r2SCAN+rVV10 run on SiOCH, modeled as methylated amorphous SiO2 with 2.8 Si-CH3 and 1.4 OH per nm², reaction O-[C3H9Si]* + Cu(dmap)2 → O-Cu(dmap)* + [C3H9Si]dmap (Cu(dmap)2 = bis(1-dimethylamino-2-propoxo)copper) at a full inhibitor layer of (dimethylamino)trimethylsilane (bound by SiMe3(NMe2) + H* → SiC3H9* + C2H7N; 0.7 per nm²), 1.45 nm² supercell (remark: one patch of a glass that a learned potential made; the slab may have a lower form) finished: Bader charge of the reacting Si atom at the transition state = 3.03 e, Bader charge of the reacting Cu atom at the transition state = 1.08 e
transition-state theory on r2SCAN+rVV10 run on bare cobalt(0001), reaction CoCp2 → Co(C5H5)* + C5H5* (CoCp2 = bis(cyclopentadienyl)cobalt) at a full inhibitor layer of aniline (bound by aniline → C6H6N* + ½ H2; 2.0 per nm²), less one molecule per cell,, 1.47 nm² slab cell, gas phase at 10 Pa (remark: not checked against measurements; from a constrained structure, not a true saddle; the top may be a constrained point on the way into the layer; with estimated vibrations) finished: log10 of the prefactor of the reaction from the adsorbed state in s⁻¹ (250 °C) = 11.6, log10 of the rate constant of the reaction from the adsorbed state in s⁻¹ (250 °C) = 6.4
r2SCAN+rVV10 run on O-terminated TiN(111) with 1 ML O on the sites of the next N layer and H on 1/3 of the O atoms, bis(ethylcyclopentadienyl)ruthenium adsorbed on a full inhibitor layer of trimethoxy(propyl)silane (bound by Si(nPr)(OMe)3 + H* → SiC5H13O2* + CH4O; 1.8 per nm²), less one molecule per cell,, 1.62 nm² supercell (remark: not checked against measurements) finished: molecular adsorption energy (negative if bound) = -1.45 eV
r2SCAN+rVV10 run on bare tungsten(110), bis(cyclopentadienyl)dimethylhafnium adsorbed on a full inhibitor layer of aniline (bound by aniline → C6H6N* + ½ H2; 2.7 per nm²), 1.48 nm² supercell (remark: its electronic state is in doubt) finished: shortest distance from the molecule's H to an inhibitor's H = 2.06 Å, height of the precursor's Hf above the undisturbed layer's top heavy atom = 1.7 Å, net Bader charge of the adsorbed molecule = 0.00 e
optB88-vdW//r2SCAN+rVV10 run on hydroxylated monoclinic HfO2(-111), with 2.3 terminal OH and 2.3 bridging OH per nm², reaction O-H* + HfCl4 → O-HfCl3* + HCl at a full inhibitor layer of butanethiol (bound by BuSH + OH* → C4H9S* + H2O; 3.8 per nm²), less one molecule per cell,, 1.31 nm² cell (remark: not checked against measurements) finished: reaction energy (from the separated reactants to the adsorbed products) = -1.23 eV, reaction energy (from the separated reactants to the separated products) = -0.81 eV
r2SCAN+rVV10 run on Cl-capped silicon (100)-(2×1) surface, one Cl on each atom of the dimers, reaction Cl* + MoOCl4 → MoOCl5* (bound by one of its O in the place of that Cl), 1.18 nm² supercell finished: Mo-Cl distance at the transition state (a bond that the reaction forms) = 2.74 Å, O-Si distance at the transition state (a bond that the reaction forms) = 2.17 Å, Cl-Si distance at the transition state (a bond that the reaction breaks) = 2.18 Å, lower bound on the transition state's imaginary frequency = 163 cm-1
transition-state theory on rev-vdW-DF2//r2SCAN+rVV10 run on bare ruthenium(0001), bis(ethylcyclopentadienyl)ruthenium adsorbed on a full inhibitor layer of p-toluidine (bound by toluidine → C7H8N* + ½ H2; 1.9 per nm²), 1.57 nm² slab cell, gas phase at 10 Pa (remark: not checked against measurements; with estimated vibrations) finished: log10 of the equilibrium fractional coverage by the intact molecule, ignoring reactions (250 °C) = -8.0
ωB97M-V//r2SCAN+rVV10 run on amorphous Al2O3 with 7.2 OH per nm², reaction O-H* + Ru(C6H6)(chd) → O-Ru(C6H6)(chd·H)* (Ru(C6H6)(chd) = (benzene)(1,3-cyclohexadiene)ruthenium), 1.11 nm² cell (remark: not checked against measurements; one patch of a glass that a learned potential made; other bonds change too; the slab has a lower form) finished: reaction energy (from the separated reactants to the adsorbed products, with the surface annealed) = -1.22 eV
r2SCAN+rVV10 run on bare copper(111), reaction [CHO2]* + Ru(tmm)(CO)3 → [CHO2]Ru(tmm)(CO)2* + CO (Ru(tmm)(CO)3 = tricarbonyl(trimethylenemethane)ruthenium) at a full inhibitor layer of HCOOH (bound by HCOOH → CHO2* + ½ H2; 6.7 per nm²), 1.48 nm² supercell (remark: not checked against measurements; an unconfirmed saddle) finished: transition-state energy (relative to the separated reactants) = 1.30 eV, activation barrier (from the adsorbed state) = 1.85 eV
transition-state theory on r2SCAN+rVV10 run on bare C54-TiSi2(001), reaction C5H7O2* + H2 → Hacac + H* at a full inhibitor layer of acetylacetone (enol) (bound by Hacac → C5H7O2* + H*; 2.6 per nm²), 1.57 nm² cell, gas at 10 Pa (remark: this method missed its lab check on layers' densities and losses; from a constrained structure, not a true saddle; the slab has a lower form; with estimated vibrations) finished: log10 of the net rate per site in s⁻¹, ignoring competing reactions (150 °C) = -21.8, log10 of the net rate per site in s⁻¹, ignoring competing reactions (250 °C) = -16.2, log10 of the net rate per site in s⁻¹, ignoring competing reactions (350 °C) = -12.4, log10 of the net rate per site in s⁻¹, ignoring competing reactions (450 °C) = -9.7
r2SCAN+rVV10 run on amorphous TiO2 with 4.1 OH per nm², reaction Ru(acac)2(CO)2 → Ru(acac)(CO)2* + acac* (Ru(acac)2(CO)2 = bis(acetylacetonato)dicarbonylruthenium), 1.46 nm² cell (remark: not checked against measurements; one patch of a glass that a learned potential made) finished: reaction energy (from the separated reactants to the adsorbed products, with the surface annealed) = -1.07 eV
rev-vdW-DF2//r2SCAN+rVV10 run on bare molybdenum(110), reaction Mo(CO)6 → Mo(CO)5* + CO* at a full inhibitor layer of 3-hexyne (bound by hexyne → C6H9* + ½ H2; 3.3 per nm²), less one molecule per cell,, 1.54 nm² supercell (remark: not checked against measurements; from a constrained structure, not a true saddle; other bonds change too; the inhibitors move aside, over an unknown barrier; the top may be a constrained point on the way into the layer) finished: transition-state energy (relative to the separated reactants) = -0.09 eV, shift of the transition-state energy by the inhibitor (inhibited less uninhibited surface, each at its best site) = 4.53 eV
transition-state theory on rev-vdW-DF2//r2SCAN+rVV10 run on amorphous Si3N4 with 4.3 NH2 and 4.3 NH per nm², carrying the product of N-H* + CoCp2 → N-Co(C5H5)* + CpH, reaction Co(C5H5)* + H2 → CoH* + CpH, 1.16 nm² slab cell, gas phase at 10 Pa (remark: not checked against measurements; a bond of the adsorbed molecule is much longer than in the gas; includes a rearrangement of the surface; its edge-sharing tetrahedra may be unusually reactive; one patch of a glass that a learned potential made; the precursor's own reaction is doubtful; the reference surface relaxed to a lower form; the slab has a lower form) finished: Arrhenius activation energy of the reaction from the adsorbed state (250 °C) = 0.62 eV, log10 of the rate constant of the reaction from the adsorbed state in s⁻¹ (250 °C) = 7.3
transition-state theory on rev-vdW-DF2//r2SCAN+rVV10 run on pristine TiC(100), reaction Ru(tmm)(CO)3 → Ru(tmm)(CO)2* + CO* (Ru(tmm)(CO)3 = tricarbonyl(trimethylenemethane)ruthenium) at a full inhibitor layer of butanethiol (bound by BuSH → C4H9S* + H*; 2.5 per nm²), 1.21 nm² slab cell, gas phase at 10 Pa (remark: not checked against measurements; an unconfirmed saddle; the product can fall back, so it assumes a further step that takes 1 s; with estimated vibrations) finished: log10 of the net rate per site in s⁻¹, ignoring competing reactions (150 °C) = -12.1, log10 of the net rate per site in s⁻¹, ignoring competing reactions (250 °C) = -12.7, log10 of the net rate per site in s⁻¹, ignoring competing reactions (350 °C) = -13.1
optB88-vdW//r2SCAN+rVV10 run on Si0.5Ge0.5(100)-(2×1), with one Cl on each dimer atom, reaction Cl* + Si3H8 → SiH3* + SiH2(SiH3)Cl, 1.22 nm² cell (remark: not checked against measurements; one random arrangement of the alloy) finished: reaction energy (from the separated reactants to the adsorbed products) = -0.89 eV, reaction energy (from the separated reactants to the separated products) = -0.63 eV, desorption energy of the gaseous product = 0.26 eV
rev-vdW-DF2//r2SCAN+rVV10 run on bare tantalum(110), reaction HfCl4 → HfCl3* + Cl* at a full inhibitor layer of aniline (bound by aniline → C6H6N* + ½ H2; 2.4 per nm²), 1.23 nm² supercell (remark: not checked against measurements) finished: reaction energy (from the separated reactants to the adsorbed products) = -0.62 eV